Computed values

Crystal & Space group & Theory & Remark & ω$_{max}$(Γ) [cm-1] \\
\hline
orthorhombic GeO & P2$_{1}$2$_{1}$2$_{1}$, orthorhombic & HSE06 hybrid DFT & without LO-TO splitting & 659 \\
TbCuTe2 & P3m1 & r²SCANh & without LO-TO splitting & 162 \\
rhombohedral Th$_{3}$AsN$_{3}$ & R$\bar{3}$, rhombohedral & r2SCAN meta-GGA & without LO-TO splitting & 562 \\
monoclinic BiBO$_{3}$ & P2$_{1}$/c, monoclinic & HSE06 hybrid DFT & without LO-TO splitting & 1290 \\
Bi2Te2O5(TeO3)2 & P21/c & r²SCANh & without LO-TO splitting & 793 \\
Zr3SiO8 & I-42m & PBE0 & without LO-TO splitting & 854 \\
ZnSb2O6 & P42/mnm & HSE06 hybrid DFT & without LO-TO splitting & 815 \\
orthorhombic Ti$_{3}$Sr$_{2}$O$_{8}$ & Cmm2, orthorhombic & HSE06 hybrid DFT & without LO-TO splitting & 793 \\
TaNbO2N2 & P21 & r2SCAN meta-GGA & without LO-TO splitting & 828 \\
Ti2Si2O7 & C2/m & r2SCAN meta-GGA & without LO-TO splitting & 1185 \\
orthorhombic V$_{2}$CaKF$_{9}$ & C222$_{1}$, orthorhombic & r²SCAN+U & without LO-TO splitting & 651 \\
CaVO2 & R-3m & r²SCAN+U & without LO-TO splitting & 488 \\